Calculated properties

Compound, Case, Functional, Remark, Result
Ag(111)-supported Mg4 cluster, "lowest form found, unreacted with the surface", RPBE, the same calculation in r2SCAN+rVV10 missed its lab check, energy released per atom when isolated adatoms aggregate into the cluster (positive if exothermic) 0.18 eV; energy cost of splitting off one atom as an isolated adatom 0.21 eV; energy per metal atom referenced to the bulk phase of the metal 0.26 eV; binding energy per atom relative to free atoms (positive = bound) 1.07 eV; fragmentation energy into adsorbed clusters of 2 and 2 atoms 0.44 eV
adsorbed zinc cluster of 4 atoms on clean InP(110), "lowest form found, unreacted with the surface", DFT-PBEsol, the same calculation in r2SCAN+rVV10 missed its lab check; the intact adatom is only metastable; the flat form isn't level, energy released per atom when isolated adatoms aggregate into the cluster (positive if exothermic) 0.02 eV
a 4-atom Co cluster on α-cristobalite SiO2(101) with 4.9 NH2 per nm², "lowest form found, unreacted with the surface", DFT-PBEsol, "the same calculation in r2SCAN+rVV10 missed its lab check; may include a change of the surface itself; rests on an intact structure that is metastable against reacting with the surface; the surface is metastable, as it has a lower form; the flat form isn't level", energy released per atom when isolated adatoms aggregate into the cluster (positive if exothermic) 0.85 eV; energy cost of splitting off one atom as an isolated adatom 1.76 eV; energy per metal atom referenced to the bulk phase of the metal 2.66 eV; binding energy per atom relative to free atoms (positive = bound) 3.16 eV; fragmentation energy into adsorbed clusters of 2 and 2 atoms 2.51 eV
cluster of 2 Ni atoms on a MoTe2 monolayer, "lowest form found, unreacted with the surface", rev-vdW-DF2, the same calculation in r2SCAN+rVV10 missed its lab check; an atom lies within the surface; rests on an intact structure that is metastable against reacting with the surface, energy released per atom when isolated adatoms aggregate into the cluster (positive if exothermic) -0.37 eV; energy cost of splitting off one atom as an isolated adatom -0.74 eV; energy per metal atom referenced to the bulk phase of the metal 1.23 eV
cluster of 2 Bi atoms on the clean W termination of WC(0001), "lowest form found, unreacted with the surface", DFT-PBEsol, the same calculation in r2SCAN+rVV10 missed its lab check, energy released per atom when isolated adatoms aggregate into the cluster (positive if exothermic) 0.02 eV; energy cost of splitting off one atom as an isolated adatom 0.04 eV; binding energy per atom relative to free atoms (positive = bound) 4.45 eV
adsorbed 3-atom Au cluster on hydroxylated monoclinic-phase HfO2(-111) carrying 2.3 terminal and 2.3 bridging OH per nm², "lowest form found, unreacted with the surface", DFT-PBEsol, the same calculation in r2SCAN+rVV10 missed its lab check, energy released per atom when isolated adatoms aggregate into the cluster (positive if exothermic) 1.17 eV; energy cost of splitting off one atom as an isolated adatom 0.79 eV; energy per metal atom referenced to the bulk phase of the metal 1.54 eV; binding energy per atom relative to free atoms (positive = bound) 2.20 eV
Co_2 on bare La2O3(0001) (hexagonal phase), "lowest form found, unreacted with the surface", rev-vdW-DF2, the same calculation in r2SCAN+rVV10 missed its lab check, energy released per atom when isolated adatoms aggregate into the cluster (positive if exothermic) 1.11 eV; energy cost of splitting off one atom as an isolated adatom 2.22 eV; energy per metal atom referenced to the bulk phase of the metal 2.56 eV; binding energy per atom relative to free atoms (positive = bound) 2.61 eV
"Bi_6 on bare Si(100)-p(2×2) featuring buckled surface dimers, no passivation", "lowest form found, unreacted with the surface", r²SCAN+rVV10, this method missed its lab check, energy released per atom when isolated adatoms aggregate into the cluster (positive if exothermic) 0.54 eV; energy cost of splitting off one atom as an isolated adatom 0.99 eV; binding energy per atom relative to free atoms (positive = bound) 3.27 eV; fragmentation energy into adsorbed clusters of 4 and 2 atoms -0.23 eV; fragmentation energy into adsorbed clusters of 3 and 3 atoms 0.14 eV
adsorbed manganese cluster of 5 atoms on clean TaC(100), "lowest form found, unreacted with the surface", r²SCAN+rVV10, this method missed its lab check, energy released per atom when isolated adatoms aggregate into the cluster (positive if exothermic) 0.77 eV; energy cost of splitting off one atom as an isolated adatom 0.79 eV; binding energy per atom relative to free atoms (positive = bound) 2.96 eV; fragmentation energy into adsorbed clusters of 3 and 2 atoms 1.20 eV
adsorbed antimony cluster of 5 atoms on clean RuAl(110), "lowest form found, unreacted with the surface", r²SCAN+rVV10, this method missed its lab check; the program warned about an electronic state; the slab's magnetism may be an artefact, energy released per atom when isolated adatoms aggregate into the cluster (positive if exothermic) 0.06 eV; energy cost of splitting off one atom as an isolated adatom 0.21 eV; binding energy per atom relative to free atoms (positive = bound) 4.40 eV; fragmentation energy into adsorbed clusters of 3 and 2 atoms 0.26 eV
cluster of 6 Fe atoms on a single layer of 1T-HfS2, "lowest form found, unreacted with the surface", DFT-PBEsol, the same calculation in r2SCAN+rVV10 missed its lab check; rests on an intact structure that is metastable against reacting with the surface, energy released per atom when isolated adatoms aggregate into the cluster (positive if exothermic) -0.34 eV; energy cost of splitting off one atom as an isolated adatom -0.11 eV; energy per metal atom referenced to the bulk phase of the metal 1.33 eV; binding energy per atom relative to free atoms (positive = bound) 4.33 eV; fragmentation energy into adsorbed clusters of 4 and 2 atoms -0.06 eV; fragmentation energy into adsorbed clusters of 3 and 3 atoms -0.21 eV
cluster of 5 Bi atoms on a MoSe2 monolayer, "lowest form found, unreacted with the surface", r²SCAN+rVV10, this method missed its lab check, energy released per atom when isolated adatoms aggregate into the cluster (positive if exothermic) 1.70 eV; energy cost of splitting off one atom as an isolated adatom 1.25 eV; binding energy per atom relative to free atoms (positive = bound) 2.03 eV; fragmentation energy into adsorbed clusters of 3 and 2 atoms 2.32 eV
a 6-atom Zn cluster on bare TiC(100), "lowest form found, unreacted with the surface", RPBE, "the same calculation in r2SCAN+rVV10 missed its lab check; a larger cell may hold a lower, longer shape", energy released per atom when isolated adatoms aggregate into the cluster (positive if exothermic) 0.39 eV; energy cost of splitting off one atom as an isolated adatom 0.47 eV; energy per metal atom referenced to the bulk phase of the metal 0.31 eV; binding energy per atom relative to free atoms (positive = bound) 0.43 eV; fragmentation energy into adsorbed clusters of 4 and 2 atoms 0.68 eV; fragmentation energy into adsorbed clusters of 3 and 3 atoms 0.64 eV
Ir(111)-supported Zn3 cluster, "lowest form found, unreacted with the surface", DFT-PBEsol, the same calculation in r2SCAN+rVV10 missed its lab check, energy released per atom when isolated adatoms aggregate into the cluster (positive if exothermic) 0.11 eV; energy cost of splitting off one atom as an isolated adatom 0.31 eV; energy per metal atom referenced to the bulk phase of the metal -0.47 eV; binding energy per atom relative to free atoms (positive = bound) 2.05 eV
adsorbed magnesium cluster of 2 atoms on clean NiAl(110), "lowest form found, unreacted with the surface", r²SCAN+rVV10, this method missed its lab check, energy released per atom when isolated adatoms aggregate into the cluster (positive if exothermic) -0.03 eV; energy cost of splitting off one atom as an isolated adatom -0.06 eV; energy per metal atom referenced to the bulk phase of the metal -0.20 eV; binding energy per atom relative to free atoms (positive = bound) 2.02 eV
a 6-atom Re cluster on Ta(110), "lowest form found, unreacted with the surface", DFT-PBEsol, the same calculation in r2SCAN+rVV10 missed its lab check, energy released per atom when isolated adatoms aggregate into the cluster (positive if exothermic) 0.40 eV; energy cost of splitting off one atom as an isolated adatom 0.88 eV; energy per metal atom referenced to the bulk phase of the metal 0.77 eV; binding energy per atom relative to free atoms (positive = bound) 8.01 eV; fragmentation energy into adsorbed clusters of 4 and 2 atoms 1.43 eV; fragmentation energy into adsorbed clusters of 3 and 3 atoms 1.54 eV